crystal & system & method & remark & result \\
\hline
near-interfacial Si atom occupying one C site in a stack of SiO₂ on the polar planes of 4H-SiC & in 4H-SiC at a depth of 3.8 Å from its Si-face (0001) interface with SiO₂ (no. 1), 4 Si in the site's first shell & DFT-HSE06 & one site in one model & total spin moment in charge state 0 0.00 μ_B; shortest bond length of the Si atom, to Si, charge state 0 2.162 angstrom; intrinsic atomic orbital charge, Si atom, q = 0 -0.24 e \\
an O vacancy with added H and F near the interface of amorphous SiO2 on amorphous InGaZnO4 (model 2) & 6.6 Å into the amorphous InGaZnO4 from interface 1 & DFT-HSE06 & one site in one model & total spin moment in charge state 0 0.00 μ_B \\
interstitial H near the interface of SiO2 on Si(001) under 1.5% biaxial tension & depth of 5.5 Å in amorphous SiO₂ from interface 1, 1 O neighbor(s) in charge state +1, 1 Si neighbor(s) in charge state -1 & DFT-HSE06 & one site in one model & total spin moment in charge state +1 0.00 μ_B; length of the shortest bond formed by the H atom, with O, charge state +1 1.045 angstrom; intrinsic atomic orbital charge, H atom, q = +1 0.40 e \\